Crystal, Case, Functional, Remark, Result
gas-phase addition WOF4 + SiH3N(CH3)2 → W(N(CH3)2)(SiH3O)F4, -, transition-state theory with Eckart tunneling on r²SCAN-D4//ωB97X-D3(BJ), not checked against measurements; may be far slower at low pressure, "log10 k at 100 °C (high-pressure limit, k in cm³ molecule⁻¹ s⁻¹) -18.1; log10 k at 200 °C (high-pressure limit, k in cm³ molecule⁻¹ s⁻¹) -17.7; log10 k at 300 °C (high-pressure limit, k in cm³ molecule⁻¹ s⁻¹) -17.4; log10 k at 400 °C (high-pressure limit, k in cm³ molecule⁻¹ s⁻¹) -17.1"
the gas-phase ligand exchange MoH(O)2Br + AlH3 → MoH2(O)2 + AlH2Br, -, transition-state theory with Eckart tunneling on PW6B95-D3(BJ)//ωB97X-D3(BJ), "not checked against measurements; in ωB97M-V at 300 °C it's limited by collisions, so only an upper bound; overstated, as the saddle lies below the reactants; the pair may be trapped as a complex", "log10 k at 100 °C (high-pressure limit, k in cm³ molecule⁻¹ s⁻¹) -9.4; log10 k at 200 °C (high-pressure limit, k in cm³ molecule⁻¹ s⁻¹) -9.4; log10 k at 300 °C (high-pressure limit, k in cm³ molecule⁻¹ s⁻¹) -9.4; log10 k at 400 °C (high-pressure limit, k in cm³ molecule⁻¹ s⁻¹) -9.4"
gas-phase reaction Si(CH3)3(NHSi(CH3)3) + SiCl(OSiH3)3 → SiCl(CH3)3 + Si(CH3)3(NHSi(OSiH3)3), second reactant: a molecular model of a chloride; surface modeled: silica, transition-state theory with Eckart tunneling on r²SCAN-D4//ωB97X-D3(BJ), "not checked against measurements; part of the path wasn't followed, so the barrier may be higher", "log10 k at 100 °C (high-pressure limit, k in cm³ molecule⁻¹ s⁻¹) -30.9; log10 k at 200 °C (high-pressure limit, k in cm³ molecule⁻¹ s⁻¹) -28.3; log10 k at 300 °C (high-pressure limit, k in cm³ molecule⁻¹ s⁻¹) -26.6; log10 k at 400 °C (high-pressure limit, k in cm³ molecule⁻¹ s⁻¹) -25.3"
gas-phase silylation MoCp2Cl2 + SiH4 → Mo(SiH3)CpCl2 + CpH, -, transition-state theory with Eckart tunneling on PW6B95-D3(BJ)//ωB97X-D3(BJ), "not checked against measurements; needs a change of spin, so may be far slower; another path, which needs no crossing of spins, may set the rate", "log10 k (k in cm³ molecule⁻¹ s⁻¹, 100 °C, triplet path, high-pressure limit) -40.4; log10 k (k in cm³ molecule⁻¹ s⁻¹, 200 °C, triplet path, high-pressure limit) -34.6; log10 k (k in cm³ molecule⁻¹ s⁻¹, 300 °C, triplet path, high-pressure limit) -30.7; log10 k (k in cm³ molecule⁻¹ s⁻¹, 400 °C, triplet path, high-pressure limit) -28.0"
metathesis reaction GaF3 + SiH2I2 → GaF2I + SiH2FI in the gas phase, -, transition-state theory with Eckart tunneling on CCSD(T)//ωB97X-D3(BJ), "not checked against measurements; overstated, as the saddle lies below the reactants; its basis overbinds saddles with such heavy atoms, so the barrier is probably too low", "log10 k at 100 °C (high-pressure limit, k in cm³ molecule⁻¹ s⁻¹) -9.8; log10 k at 200 °C (high-pressure limit, k in cm³ molecule⁻¹ s⁻¹) -10.5; log10 k at 300 °C (high-pressure limit, k in cm³ molecule⁻¹ s⁻¹) -11.2; log10 k at 400 °C (high-pressure limit, k in cm³ molecule⁻¹ s⁻¹) -11.6"
metathesis reaction TiF4 + In(CH3)3 → Ti(CH3)F3 + In(CH3)2F in the gas phase, -, transition-state theory with Eckart tunneling on PW6B95-D3(BJ)//ωB97X-D3(BJ), "not checked against measurements; a lower saddle may exist; overstated, as the saddle lies below the reactants", "log10 k at 100 °C (high-pressure limit, k in cm³ molecule⁻¹ s⁻¹) -17.8; log10 k at 200 °C (high-pressure limit, k in cm³ molecule⁻¹ s⁻¹) -16.0; log10 k at 300 °C (high-pressure limit, k in cm³ molecule⁻¹ s⁻¹) -15.5; log10 k at 400 °C (high-pressure limit, k in cm³ molecule⁻¹ s⁻¹) -15.3"
gas-phase protolysis Sc(acac)3 + HI → Sc(acac)2I + Hacac, "Hacac: acetylacetone (enol), acac: acetylacetonate", transition-state theory with Eckart tunneling on ωB97M-V//ωB97X-D3(BJ), "this method missed its lab check on rates; overstated, as the saddle lies below the reactants", "log10 k at 100 °C (high-pressure limit, k in cm³ molecule⁻¹ s⁻¹) -15.0; log10 k at 200 °C (high-pressure limit, k in cm³ molecule⁻¹ s⁻¹) -14.9; log10 k at 300 °C (high-pressure limit, k in cm³ molecule⁻¹ s⁻¹) -14.9; log10 k at 400 °C (high-pressure limit, k in cm³ molecule⁻¹ s⁻¹) -14.8"
gas-phase protolysis SiH3N(CH3)2 + CH3CH(CH3)OH → SiH2(N(CH3)2)(OCH(CH3)2) + H2, -, transition-state theory with Eckart tunneling on PW6B95-D3(BJ)//ωB97X-D3(BJ), the same calculation in ωB97M-V missed its lab check on rates, "log10 k at 100 °C (high-pressure limit, k in cm³ molecule⁻¹ s⁻¹) -30.8; log10 k at 200 °C (high-pressure limit, k in cm³ molecule⁻¹ s⁻¹) -27.8; log10 k at 300 °C (high-pressure limit, k in cm³ molecule⁻¹ s⁻¹) -25.8; log10 k at 400 °C (high-pressure limit, k in cm³ molecule⁻¹ s⁻¹) -24.3"
the gas-phase protolysis PtCl2(CO)2 + (CH3)2NNH2 → Pt(CH3N(CH3)NH)Cl(CO)2 + HCl, -, transition-state theory with Eckart tunneling on PBE0-D3(BJ)//ωB97X-D3(BJ), the same calculation in ωB97M-V missed its lab check on rates, "log10 k at 100 °C (high-pressure limit, k in cm³ molecule⁻¹ s⁻¹) -34.2; log10 k at 200 °C (high-pressure limit, k in cm³ molecule⁻¹ s⁻¹) -30.3; log10 k at 300 °C (high-pressure limit, k in cm³ molecule⁻¹ s⁻¹) -27.7; log10 k at 400 °C (high-pressure limit, k in cm³ molecule⁻¹ s⁻¹) -25.9"
gas-phase protolysis Pt(MeCp)(CH3)3 + PH3 → Pt(MeCp)(CH3)2(PH2) + CH4, -, transition-state theory with Eckart tunneling on PBE0-D3(BJ)//ωB97X-D3(BJ), the same calculation in ωB97M-V missed its lab check on rates, "log10 k at 100 °C (high-pressure limit, k in cm³ molecule⁻¹ s⁻¹) -33.6; log10 k at 200 °C (high-pressure limit, k in cm³ molecule⁻¹ s⁻¹) -29.4; log10 k at 300 °C (high-pressure limit, k in cm³ molecule⁻¹ s⁻¹) -26.6; log10 k at 400 °C (high-pressure limit, k in cm³ molecule⁻¹ s⁻¹) -24.6"
gas-phase insertion MoHCp(CO)3 + SiCl2 → Mo(SiHCl2)Cp(CO)3, -, transition-state theory with Eckart tunneling on PW6B95-D3(BJ)//ωB97X-D3(BJ), the same calculation in ωB97M-V missed its lab check on rates; may be far slower at low pressure, "log10 k at 100 °C (high-pressure limit, k in cm³ molecule⁻¹ s⁻¹) -19.4; log10 k at 200 °C (high-pressure limit, k in cm³ molecule⁻¹ s⁻¹) -18.6; log10 k at 300 °C (high-pressure limit, k in cm³ molecule⁻¹ s⁻¹) -18.1; log10 k at 400 °C (high-pressure limit, k in cm³ molecule⁻¹ s⁻¹) -17.7"
gas-phase formation of Ni(CH2CHCH2)(CH3CH2O) and CH3CHCH2 from Ni(CH2CHCH2)2 and CH3CH2OH by protonolysis, -, transition-state theory with Eckart tunneling on ωB97M-V//ωB97X-D3(BJ), this method missed its lab check on rates, "log10 k at 100 °C (high-pressure limit, k in cm³ molecule⁻¹ s⁻¹) -21.7; log10 k at 200 °C (high-pressure limit, k in cm³ molecule⁻¹ s⁻¹) -20.2; log10 k at 300 °C (high-pressure limit, k in cm³ molecule⁻¹ s⁻¹) -19.3; log10 k at 400 °C (high-pressure limit, k in cm³ molecule⁻¹ s⁻¹) -18.6"
gas-phase oxidative addition of N2H4 to IrCl3 to form Ir(NH2)2Cl3, -, transition-state theory with Eckart tunneling on ωB97M-V//ωB97X-D3(BJ), "this method missed its lab check on rates; needs a change of spin, so may be far slower; overstated, as the saddle lies below the reactants; may be far slower at low pressure; strong spin-orbit coupling is left out", "log10 k (k in cm³ molecule⁻¹ s⁻¹, 100 °C, triplet path, high-pressure limit) -11.1; log10 k (k in cm³ molecule⁻¹ s⁻¹, 200 °C, triplet path, high-pressure limit) -11.9; log10 k (k in cm³ molecule⁻¹ s⁻¹, 300 °C, triplet path, high-pressure limit) -12.4; log10 k (k in cm³ molecule⁻¹ s⁻¹, 400 °C, triplet path, high-pressure limit) -12.6"
gas-phase ligand exchange CpRu(CO)2Et + TiCl4 → CpRu(CO)2Cl + Ti(C2H5)Cl3, -, transition-state theory with Eckart tunneling on ωB97M-V//ωB97X-D3(BJ), not checked against measurements, "log10 k at 100 °C (high-pressure limit, k in cm³ molecule⁻¹ s⁻¹) -32.2; log10 k at 200 °C (high-pressure limit, k in cm³ molecule⁻¹ s⁻¹) -28.7; log10 k at 300 °C (high-pressure limit, k in cm³ molecule⁻¹ s⁻¹) -26.3; log10 k at 400 °C (high-pressure limit, k in cm³ molecule⁻¹ s⁻¹) -24.6"
gas-phase reaction MoOF4 + SiCl(OSiH3)3 → MoOClF3 + SiF(OSiH3)3, second reactant: a molecular model of a chloride; surface modeled: silica, transition-state theory with Eckart tunneling on PBE0-D3(BJ)//ωB97X-D3(BJ), not checked against measurements, "log10 k at 100 °C (high-pressure limit, k in cm³ molecule⁻¹ s⁻¹) -25.4; log10 k at 200 °C (high-pressure limit, k in cm³ molecule⁻¹ s⁻¹) -23.4; log10 k at 300 °C (high-pressure limit, k in cm³ molecule⁻¹ s⁻¹) -22.1; log10 k at 400 °C (high-pressure limit, k in cm³ molecule⁻¹ s⁻¹) -21.1"
metathesis reaction SiBr4 + SiCl4 → SiBr3Cl + SiBrCl3 in the gas phase, -, transition-state theory with Eckart tunneling on PW6B95-D3(BJ)//ωB97X-D3(BJ), not checked against measurements, "log10 k at 100 °C (high-pressure limit, k in cm³ molecule⁻¹ s⁻¹) -42.9; log10 k at 200 °C (high-pressure limit, k in cm³ molecule⁻¹ s⁻¹) -37.0; log10 k at 300 °C (high-pressure limit, k in cm³ molecule⁻¹ s⁻¹) -33.0; log10 k at 400 °C (high-pressure limit, k in cm³ molecule⁻¹ s⁻¹) -30.2"
gas-phase ligand exchange Al(CH3CH(CH3)O)(CH3)2 + SiCl(CH3)3 → Al(CH3)2Cl + Si(CH3)3(OCH(CH3)2), -, transition-state theory with Eckart tunneling on PW6B95-D3(BJ)//ωB97X-D3(BJ), "not checked against measurements; overstated, as the saddle lies below the reactants", "log10 k at 100 °C (high-pressure limit, k in cm³ molecule⁻¹ s⁻¹) -15.2; log10 k at 200 °C (high-pressure limit, k in cm³ molecule⁻¹ s⁻¹) -15.6; log10 k at 300 °C (high-pressure limit, k in cm³ molecule⁻¹ s⁻¹) -15.8; log10 k at 400 °C (high-pressure limit, k in cm³ molecule⁻¹ s⁻¹) -15.8"
reaction of Rh(C5H7O2)(cod) with SiCl4 in the gas phase to give Rh(cod)Cl and SiCl3OC(CH3)(CHC(CH3)(O)), "acac: acetylacetonate, cod: 1,5-cyclooctadiene", transition-state theory with Eckart tunneling on PBE0-D3(BJ)//ωB97X-D3(BJ), not checked against measurements, "log10 k at 100 °C (high-pressure limit, k in cm³ molecule⁻¹ s⁻¹) -22.5; log10 k at 200 °C (high-pressure limit, k in cm³ molecule⁻¹ s⁻¹) -21.1; log10 k at 300 °C (high-pressure limit, k in cm³ molecule⁻¹ s⁻¹) -20.2; log10 k at 400 °C (high-pressure limit, k in cm³ molecule⁻¹ s⁻¹) -19.5"
the gas-phase oxidative addition Pt(CH3)2(cod) + PH3 → PtH(CH3)2(PH2)(cod), "cod: 1,5-cyclooctadiene", transition-state theory with Eckart tunneling on PW6B95-D3(BJ)//ωB97X-D3(BJ), the same calculation in ωB97M-V missed its lab check on rates; may be far slower at low pressure, "log10 k at 100 °C (high-pressure limit, k in cm³ molecule⁻¹ s⁻¹) -27.9; log10 k at 200 °C (high-pressure limit, k in cm³ molecule⁻¹ s⁻¹) -25.0; log10 k at 300 °C (high-pressure limit, k in cm³ molecule⁻¹ s⁻¹) -23.1; log10 k at 400 °C (high-pressure limit, k in cm³ molecule⁻¹ s⁻¹) -21.8"
homogeneous gas reaction RuOF4 + SiH2Cl2 → Ru(SiH2ClO)ClF4 (addition route), -, transition-state theory with Eckart tunneling on r²SCAN-D4//ωB97X-D3(BJ), "not checked against measurements; spin-contaminated; part of the path wasn't followed, so the barrier may be higher; needs a change of spin, so may be far slower; may be far slower at low pressure; a path in another spin may be far faster", log10(k∞/cm³ molecule⁻¹ s⁻¹) at 100 °C on the singlet surface -28.7; log10(k∞/cm³ molecule⁻¹ s⁻¹) at 200 °C on the singlet surface -25.7; log10(k∞/cm³ molecule⁻¹ s⁻¹) at 300 °C on the singlet surface -23.7; log10(k∞/cm³ molecule⁻¹ s⁻¹) at 400 °C on the singlet surface -22.3
the gas-phase protolysis GeCl4 + HN(CH3)2 → GeCl3N(CH3)2 + HCl, -, transition-state theory with Eckart tunneling on PW6B95-D3(BJ)//ωB97X-D3(BJ), the same calculation in ωB97M-V missed its lab check on rates, "log10 k at 100 °C (high-pressure limit, k in cm³ molecule⁻¹ s⁻¹) -19.5; log10 k at 200 °C (high-pressure limit, k in cm³ molecule⁻¹ s⁻¹) -18.5; log10 k at 300 °C (high-pressure limit, k in cm³ molecule⁻¹ s⁻¹) -17.8; log10 k at 400 °C (high-pressure limit, k in cm³ molecule⁻¹ s⁻¹) -17.3"
the gas-phase oxidative addition Ir(hfac)(CO) + CH4 → IrH(hfac)(CH3)(CO), hfac: hexafluoroacetylacetonate, transition-state theory with Eckart tunneling on PBE0-D3(BJ)//ωB97X-D3(BJ), "the same calculation in ωB97M-V missed its lab check on rates; in ωB97M-V at 300 °C it's limited by collisions, so only an upper bound; overstated, as the saddle lies below the reactants; may be far slower at low pressure", "log10 k at 100 °C (high-pressure limit, k in cm³ molecule⁻¹ s⁻¹) -9.3; log10 k at 200 °C (high-pressure limit, k in cm³ molecule⁻¹ s⁻¹) -9.2; log10 k at 300 °C (high-pressure limit, k in cm³ molecule⁻¹ s⁻¹) -9.2; log10 k at 400 °C (high-pressure limit, k in cm³ molecule⁻¹ s⁻¹) -9.1"
gas-phase oxidative addition Rh(C2H4)2(acac) + GeH4 → RhH(C2H4)2(GeH3)(acac), acac: acetylacetonate, transition-state theory with Eckart tunneling on PW6B95-D3(BJ)//ωB97X-D3(BJ), the same calculation in ωB97M-V missed its lab check on rates; may be far slower at low pressure, "log10 k at 100 °C (high-pressure limit, k in cm³ molecule⁻¹ s⁻¹) -19.6; log10 k at 200 °C (high-pressure limit, k in cm³ molecule⁻¹ s⁻¹) -18.3; log10 k at 300 °C (high-pressure limit, k in cm³ molecule⁻¹ s⁻¹) -17.5; log10 k at 400 °C (high-pressure limit, k in cm³ molecule⁻¹ s⁻¹) -16.9"
metathesis reaction Al(C2H5)2Cl + Zn(C2H5)2 → Al(C2H5)3 + Zn(C2H5)Cl in the gas phase, -, transition-state theory with Eckart tunneling on PBE0-D3(BJ)//ωB97X-D3(BJ), "not checked against measurements; overstated, as the saddle lies below the reactants", "log10 k at 100 °C (high-pressure limit, k in cm³ molecule⁻¹ s⁻¹) -14.1; log10 k at 200 °C (high-pressure limit, k in cm³ molecule⁻¹ s⁻¹) -14.4; log10 k at 300 °C (high-pressure limit, k in cm³ molecule⁻¹ s⁻¹) -14.6; log10 k at 400 °C (high-pressure limit, k in cm³ molecule⁻¹ s⁻¹) -14.7"